Simulation summary

Formula & Symmetry & System & Functional & Remark & Result & measured \\
\hline
rhombohedral PbLa$_2$Te & R$\bar{3}$m, no. 166 & - & HSE & - & calculated band gap E$_g$ 0.00 eV & - \\
La4Co2Sn5 & C2/m & (20-1) surface & r²SCAN & on (20−1), N next to La, H to Co and La & r²SCAN barrier height ΔE‡ for dissociating adsorbed NH$_3$ 0.58 eV; final-state energy for NH$_3$ dissociation onto adjacent sites (r2SCAN) -1.95 eV; NH$_3$ dissociation TS energy (r2SCAN) -0.312 eV & - \\
tetragonal WSiO$_5$ & P4/n, no. 85 & - & r²SCAN & - & mass density 5.77 g/cm3; formation energy with respect to competing phases 25 meV per atom; cohesive energy 6.43 eV/atom & - \\
L12 PbPt$_3$ & Pm$\bar{3}$m, no. 221 & - & r²SCAN & - & bulk modulus 192 GPa & - \\
tetragonal Co$_2$HfSi$_2$ & I4/mmm, no. 139 & - & r²SCAN & - & total magnetic moment per atom 0.00 μB per atom & - \\
cubic MnCaNaH$_6$ & F$\bar{4}$3m, no. 216 & - & r2SCAN+rVV10 & - & total magnetic moment per atom 0.00 μB per atom & - \\
Sr32ZrV7N32 & P1 & - & r²SCAN & - & mass density 4.54 g/cm3; formation energy with respect to competing phases 23 meV per atom; cohesive energy 4.57 eV/atom & - \\
alpha-SrCN$_2$ & - & - & r²SCAN & - & formation enthalpy -0.98 eV/atom & SrCN2 (phase not stated): formation enthalpy = -72.5 kcal/mol (298 K) \\